Computed values

With HSE06+BSE, we obtain for C7H8S (P2_1) an E_b^exc of the direct-exciton ground state of 1.394 eV and a real part of the complex refractive index at 589 nm with excitonic effects of 1.825.